First-principles data

Ge3Si3N8 (R-3m), neutral N vacancy (next to 1 Ge and 3 Si), 28-atom cell; PBEsol; mean outward displacement of first-shell atoms from the defect site: 0.014 Å; displacement d_max of the most displaced host atom: 0.130 Å
Cd3Zn5S4Se4 (P1), neutral Cd vacancy (site 3 of 3), 32-atom cell; PBEsol; mean outward displacement of first-shell atoms from the defect site: -0.199 Å; displacement d_max of the most displaced host atom: 0.285 Å
MoWS₂Te₂ (P3m1), point defect Vac_S⁰ (next to 3 W), 24-atom cell; PBE+D3(BJ); mean outward displacement of first-shell atoms from the defect site: -0.070 Å; displacement d_max of the most displaced host atom: 0.082 Å
SnHfSr₂O₆ (I4/m), point defect Vac_Sr⁰, 30-atom cell; PBEsol; mean outward displacement of first-shell atoms from the defect site: 0.138 Å; displacement d_max of the most displaced host atom: 0.279 Å
CoFeLa₂Si₂ (P4̄m2), point defect Si_Fe⁰, 24-atom cell; PBE; mean outward displacement of first-shell atoms from the defect site: 0.115 Å; displacement d_max of the most displaced host atom: 0.123 Å
Ti₂SnBa₃O₉ (Cmm2), point defect Vac_O⁰ (next to 1 Sn and 1 Ti), 30-atom cell; PBEsol; mean outward displacement of first-shell atoms from the defect site: -0.061 Å; displacement d_max of the most displaced host atom: 0.272 Å
MnP-type PdSi, point defect Vac_Si⁰, 32-atom cell; r2SCAN; mean outward displacement of first-shell atoms from the defect site: 0.010 Å; displacement d_max of the most displaced host atom: 0.102 Å
β-Ga₂Se₃, point defect Vac_Ga⁰ (site 2 of 2), 30-atom cell; PBEsol; mean outward displacement of first-shell atoms from the defect site: -0.339 Å; displacement d_max of the most displaced host atom: 1.049 Å